α-cristobalite SiO2 (101) with silanol number αOH = 4.9 nm⁻² (single silanols), N atom (in C6H20HfLaN3O2; bonded to 2 C and Hf; one of 2 alike) of the adsorbed product of the step La-O-H* + Hf(NMe2)4 → La-O-Hf(NMe2)3* + HNMe2 (earlier: LaCp3 binds at O-H and loses Cp as CpH, then H2O replaces the grafted group's Cp with OH, releasing CpH (twice)), θ = 0.61 nm⁻² | HSE06 ΔSCF on r²SCAN+rVV10 geometries (remark: not checked against measurements; the product may have lower forms; less sure, as electrons probably drifted into a level that the hole pulls down) | N 1s binding energy minus that of N bonded to 2 C and one Hf in Hf(NMe2)4 gas: 0.25 eV
β-Si3N4 [P63/m], B on Si's site next to interstitial H, charge 0, atom: N with 3 Si at 1.75 Å, 2.0 Å from the defect | r²SCAN ΔSCF (remark: such values missed their lab check) | N 1s XPS chemical shift vs. the equivalent site in the defect-free crystal: 0.18 eV | N 1s BE shift referenced to the mean over N sites in the pristine host: -0.12 eV | initial-state component of the nitrogen 1s XPS chemical shift, referenced to the same crystallographic site in the defect-free host: 0.27 eV | final-state contribution to the N 1s core-level shift relative to the same site in the perfect crystal: -0.09 eV